single-layer SnS-type Sn2STe with upper Sn/S and lower Sn/Te atoms, in a form with no polar shift, on the polar form's lattice / r²SCAN+rVV10 (remark: not checked against measurements; the gap closes away from the polar form, so it's sensitive to the k-mesh) / total energy minus that of the polar form: 263.50 meV per 4-atom cell
α-AlF3(01-12), 5c site, ligand transfer F* + BCl3 → Cl* + BFCl2, which hands Cl to a top Al atom (originally bonded to 5 F; already with 1 Cl in place of as many F), 1.92 nm² cell / r²SCAN+rVV10 (remark: other bonds change too; the ligand ends on another atom) / ΔE_ZPE for the reaction, from isolated reactants to isolated products: 0.01 eV
gas-phase protonolysis TS for SnH(CH3)3 + H2 → SnH2(CH3)2 + CH4, singlet path / ωB97X-D3(BJ) / incipient H–C bond distance: 1.39 Å / Mayer bond order (MBO) of the H–C bond being formed: 0.39
HfS2 (P-3m1) with Nb replacing 11.1% of the Hf atoms, i.e. 1.7×10²¹ Nb atoms per cm³, bulk layered crystal, periodic array of neutral dopants, at the undoped r2SCAN+rVV10 lattice, no spin-orbit coupling / HSE06 on r²SCAN+rVV10 geometries (remark: not checked against measurements; its carriers are neither clearly free nor bound) / calculated centroid of the third-lowest majority-spin gap impurity band relative to E_VBM: 1.80 eV / calculated bottom of the third-lowest majority-spin impurity band in the gap (above the valence band edge): 1.57 eV / calculated top of the third-lowest majority-spin impurity band in the gap (above the valence band edge): 1.88 eV / occupation of the third-lowest majority-spin in-gap impurity band: 0.0 % / share on Nb of the third-lowest majority-spin impurity band in the gap: 53 % / share on Nb's neighbors of the third-lowest majority-spin impurity band in the gap: 12 %
wurtzite gallium(III) nitride in P6_3mc, No. 186, Ru interstitial, charge 0, atom: Ga with 3 N at 1.89 to 2.16 Å and 1 Ru at 2.25 Å, 2.2 Å from the defect / r2SCAN meta-GGA (remark: the ground state's spin is unsure) / net Bader charge on Ga in the ground state: 1.34 e / Δq_Bader(Ga) relative to the pristine bulk: -0.27 e
reaction MoH2Cp2* → MoHCp2* + H* on Mo(321) precovered with 1.8 (Cp) per nm², 1.67 nm² cell / harmonic transition-state theory on r²SCAN+rVV10//rev-vdW-DF2 (remark: the same calculation in rev-vdW-DF2 missed its lab check on clean surfaces' barriers; an adsorbate's ring lies on the surface, and has nearly left its metal; an adsorbed state may be short-lived; it may split as it lands; may be too fast, as any rise to the separated fragments isn't counted) / log10 of the forward rate constant in s⁻¹ at 200 °C: 13.0 / log10 of the forward rate constant in s⁻¹ at 300 °C: 13.1 / log10 of the forward rate constant in s⁻¹ at 400 °C: 13.1
Co in Fm-3m, C-C pair (interstitial C), 108-site supercell / r2SCAN meta-GGA (remark: not checked against measurements; r2SCAN overstates cobalt's moment; only an order of magnitude, with no vibrational entropy) / log₁₀ Keq for the pairing reaction X + Y ⇌ XY at 100 °C (dilute limit, concentrations normalized per host atom): 3.0 / log₁₀ Keq for the pairing reaction X + Y ⇌ XY at 400 °C (dilute limit, concentrations normalized per host atom): 2.2
bare RuAl(110), ordered monolayer of the thiol C11H22S (R-SH → RS* + ½ H2, R = undec-10-enyl), 5.32 molecules per nm², 2 per cell / rev-vdW-DF2 (remark: this kind of calculation missed its lab check; r2SCAN+rVV10's magnetism here may be an artefact) / monolayer height, measured from the uncoated surface's highest atom to the molecules' highest atom with H omitted: 14.7 Å
amorphous InGaO_x (In/Ga = 1/2), O atom (neighbours Ga at 1.78 Å (which has 4 O), In at 1.97 Å (4 O); 2.92 Å from the defect) at an O vacancy (charge 0; the missing O was bonded to 2 In and 1 Ga; nearest metals In at 1.8 Å, Ga at 1.8 Å, In at 2.5 Å, Ga at 3.6 Å and Ga at 3.6 Å), 1 eV broadening, energy scale calibrated to ZnO's measured peak / LAK with a full core hole on r²SCAN geometries (remark: such values missed their lab check; a learned potential made the glass) / onset energy of the oxygen K-edge NEXAFS spectrum at the 0.25 Mb level: 530.07 eV / center of gravity of the O K-edge absorption from 528 to 548 eV: 538.27 eV / X-ray absorption peak energy Ep (O K edge, 1st of 4 peaks): 530.6 eV / energy position of oxygen K-edge XANES peak 2 of 4: 534.2 eV / hν at O K-edge XAS peak 3 of 4: 538.1 eV / O K-edge XANES peak energy (peak 4 of 4): 541.0 eV
1T-HfS2 in P-3m1, Pt on Hf's site / HSE06 hybrid DFT / shortest Pt–S bond length, q = 0: 2.42 Å / off-center displacement of Pt (charge state 0): 0.00 Å / shortest Pt–S bond length, q = -1: 2.41 Å / off-center displacement of Pt (charge state -1): 0.00 Å
clean InP(110), reaction H2S → SH* + H* (dissociative adsorption), 1.47 nm² cell / transition-state theory on HSE06-D3(BJ)//r²SCAN+rVV10 (remark: r2SCAN+rVV10 missed its lab check on barriers) / common logarithm of the barrier-crossing frequency per free site, in s⁻¹, from the gas at 1 Torr and 200 °C: 2.9 / common logarithm of the barrier-crossing frequency per free site, in s⁻¹, from the gas at 1 Torr and 300 °C: 2.8 / common logarithm of the barrier-crossing frequency per free site, in s⁻¹, from the gas at 1 Torr and 400 °C: 2.8 / log₁₀ of the first-order rate constant for reaction from the adsorbed state, in s⁻¹, at 100 °C: 1.4 / log₁₀ of the first-order rate constant for reaction from the adsorbed state, in s⁻¹, at 200 °C: 3.8 / log₁₀ of the first-order rate constant for reaction from the adsorbed state, in s⁻¹, at 300 °C: 5.4
OH adsorbed on Al-terminated Ni2Al3(10-11) / r²SCAN+rVV10//rev-vdW-DF2 (remark: the same calculation in rev-vdW-DF2 missed its lab check) / formation energy referenced to gas-phase H2O and H2: -1.95 eV
cubic Al (aluminium) in Fm-3m, No. 225, randomly distributed Ga_Al substitutional defects, 5.8 per 100 lattice sites, atoms at rest, averaged over directions / PBEsol + Kubo-Greenwood (remark: the extrapolation to zero broadening is over 20% unsure) / residual electrical resistivity: 1.1 μΩ cm / concentration-normalised residual resistivity of the defects: 0.19 μΩ cm per % of sites
theta-Al2O3 in C2/m, Mg on Al's site next to Si on Al's site, charge +1, spin 1/2, on the Al site with 4 O at a mean 1.77 Å and the Al site with 6 O at a mean 1.93 Å, about C1 symmetry, nucleus: Mg with 6 O at 1.98 to 2.12 Å, part of the defect, 2.12 Å from the atom with the most spin / HSE06 hybrid DFT (remark: HSE06, which gave the structure, may spread the hole too far) / ²⁵Mg nuclear quadrupole coupling constant: 5.91 MHz / EFG asymmetry parameter η: 0.57 / local spin population from Voronoi analysis: -0.003 electrons / s contribution to the site's PAW-sphere spin magnetisation: -0.001 electrons / Np↑ − Np↓ in the atom's PAW sphere: -0.001 electrons
an extra Co atom in amorphous Sc2O3, charge -1, Fermi level at mid-gap, mean over cells' lowest sites / HSE06 on r²SCAN geometries (remark: not checked against measurements; a learned potential made the glass; an electronic state is unsure) / formation energy with μ_Co set to the energy of an isolated Co atom: 1.03 eV
TaCl5 on hydroxylated wurtzite ZnO (10-10) with 3.0 on-top OH, 3.0 bridging OH and 3.0 co-adsorbed H2O molecules per nm², coverage 0.75 per nm², intact / r²SCAN+rVV10 (remark: a bond of the surface opens) / E_def,surf: 3.22 eV / adsorbate preparation energy: 1.75 eV / interaction energy of the deformed adsorbate and surface: -7.55 eV / E_ads,nl (nonlocal dispersion part of the adsorption energy): -0.57 eV / ΔE_ZPE on adsorption: 0.01 eV / highest adsorbate harmonic frequency: 390 1/cm
anosovite-type tritantalum pentanitride, Sc dopant on a Ta site, on the 4c site with 6 N neighbours at a mean 2.08 Å / r2SCAN meta-GGA (remark: a lower state may be missing) / unpaired electron count at charge -2: 0.0
m-hafnium dioxide, Ba-Sn pair (Ba_Hf–Sn_Hf), charge -1, spin 1/2, about C1 symmetry, nucleus: Hf with 7 O at 1.98 to 2.34 Å, 2.23 Å from the atom with the most spin / r²SCAN on HSE06 geometries (remark: the isotropic part lacks core polarization) / isotropic hyperfine coupling constant of ¹⁷⁷Hf: -18.9 MHz / dipolar ¹⁷⁷Hf hyperfine coupling constant T (A∥ = a_iso + 2T): -0.60 MHz
bare Ru(10-10) surface, ordered monolayer of the phosphonic acid C8H19O3P (R-PO(OH)2 → RPO3H* + ½ H2, R = octyl), 4.36 molecules per nm², 1 per cell / rev-vdW-DF2 (remark: this kind of calculation missed its lab check; such tilts were far too large) / cant angle of the chains from the surface normal: 38 °
HfSiO4 in I41/amd, Ti on Hf's site next to a vacancy of O, in its lowest form at each charge / r2SCAN meta-GGA (remark: not checked against measurements) / relaxation volume ΔV_rel of the +1 charge state, Fermi energy at the valence band edge: -0.6 Å³ / relaxation volume ΔV_rel of the +1 charge state, Fermi energy at the conduction band edge: 3.4 Å³
zircon (ZrSiO4), P dopant on an O site, with the pure elements as reservoirs / HSE06 hybrid DFT (remark: not checked against measurements) / energy of formation for net charge -1 with the electron chemical potential at the VBM: 12.49 eV
gaseous Ru(dmpd)(NH2), dmpd: 2,4-dimethylpentadienyl / ωB97X-D3(BJ) / magnitude of the dipole moment: 1.37 D
hexagonal AlCTa2 in P6_3/mmc, No. 194, Na diffusing by the vacancy mechanism, on Al's site, paired with a vacancy of Al / r2SCAN meta-GGA / Na magnetic moment in the lowest-energy configuration: 0 Bohr magnetons / defect relaxation volume in the ground state: 5.5 Å³ / shortest Na–Ta interatomic distance in the most stable configuration: 2.90 Å / shortest Na–Al interatomic distance in the most stable configuration: 3.05 Å
hexagonal VN (vanadium mononitride) in P-6m2, No. 187, Nb diffusing by the vacancy mechanism, on V's site, paired with a vacancy of V / r2SCAN meta-GGA (remark: not checked against measurements; activation energies built on it missed their lab check) / barrier to migration parallel to the (001) plane: 2.91 eV / upper limit on the migration energy for diffusion in all three dimensions: 3.49 eV / E_saddle,max (solute hops) − E_min (solute–vacancy pair): 2.91 eV
the reaction Zr(CH3O)(MeCp)* → Zr(CH3O)* + (MeCp)* on Al-terminated D023-ZrAl3(110) / harmonic transition-state theory on optB88-vdW//rev-vdW-DF2 (remark: the same calculation in rev-vdW-DF2 missed its lab check on barriers; DFT didn't follow the whole path; the saddle is mainly another motion than the bond's breaking) / log10 of the forward rate constant in s⁻¹ at 200 °C: -5.2 / log10 of the forward rate constant in s⁻¹ at 300 °C: -1.7 / log10 of the forward rate constant in s⁻¹ at 400 °C: 0.7 / log10 of the reverse rate constant in s⁻¹ at 300 °C, per site at unit coverages: 8.2
tetragonal CNTi2 in I4_1/amd, No. 141, one Cl atom captured by the C monovacancy / PBEsol on rescaled r²SCAN geometries (remark: not checked against measurements; the lowest interstitial has a host atom off its site, which may take a high barrier to reach; in the undisturbed crystal it would dissolve less, bind to vacancies much more strongly and perhaps move faster; the small cell strains the interstitial, raising its energy; the lone vacancy reconstructs, with one N atom moved from its own site to a site of C) / common logarithm of the vacancy content per matrix atom that puts half of the Cl in Cl–vacancy complexes at 100 °C: -72.7 / common logarithm of the vacancy content per matrix atom that puts half of the Cl in Cl–vacancy complexes at 400 °C: -40.2 / common logarithm of the vacancy content per matrix atom that puts half of the Cl in Cl–vacancy complexes at 800 °C: -25.1
amorphous In-Ga-Zn-O (In:Ga:Zn = 1:2:1), O atom (bonded to 1 In, 1 Ga and 2 Zn; 3.32 Å from the defect) at interstitial H (charge +1; as a hydroxyl; nearest metals Ga at 2.5 Å, Ga at 2.5 Å, Zn at 2.9 Å, In at 3.0 Å and In at 3.9 Å) / r2SCAN meta-GGA (remark: such values missed their lab check; a learned potential made the glass) / ¹⁷O NMR quadrupolar coupling parameter C_Q: 1.54 MHz / EFG asymmetry parameter η: 0.16
amorphous InGaO_x (In/Ga = 1/5), 60 Ga atoms, defect-free, quenched sample 3 / r2SCAN meta-GGA (remark: not checked against measurements; a learned potential made the glass) / average initial-state Ga 1s binding energy shift of the 39 atoms coordinated by 4 O, relative to the average over all Ga atoms: 0.01 eV / average initial-state Ga 1s binding energy shift of the 20 atoms coordinated by 5 O, relative to the average over all Ga atoms: -0.01 eV
monatomic hydrogen adsorbed on the (111) facet of NiSi terminated by both Ni and Si after uptake of 13.0 oxygen adatoms per square nanometer, 1.16 nm² cell / rev-vdW-DF2 (remark: the surface itself rearranges; the layer rearranges into a lower form than its reference; an adsorbed state may be short-lived; the layer has a lower arrangement that the search missed; may include a further rebuilding of the surface) / q_Bader(ads): -0.36 e / Δφ on adsorption: -0.08 eV / largest harmonic frequency of the adsorbed species: 1630 1/cm
amorphous InZnO_x (In/Zn = 2/1), In atom (bonded to 5 O; 3.31 Å from the defect) at interstitial H (charge +1; as a hydroxyl; nearest metals Zn at 2.4 Å, Zn at 2.5 Å, Zn at 2.5 Å, In at 2.8 Å and Zn at 2.9 Å) / HSE06 on r²SCAN geometries (remark: such values missed their lab check, which had only other elements; a learned potential made the glass) / C_Q(¹¹⁵In): -144 MHz
regular Ge-Ge bond site in the near-interface region of Ge(001) with a nitrided GeO2 dielectric, 1.1 Å into the Ge from interface 2 / HISS (remark: one site in one model; a metastable level in HSE06; its rebonding leaves an atom further out short of a bond; the same calculation in HSE06 missed its lab check) / (+2/+1) charge transition level above the Ge VBM: 0.20 eV
BH3* → BH2* + H* on acac-precovered Rh(111) (1.9 acac/nm²), 1.57 nm² cell, acac: acetylacetonate / optB88-vdW//rev-vdW-DF2 (remark: not checked against measurements) / surface reaction energy ΔE, each adsorbate in its own cell: -0.06 eV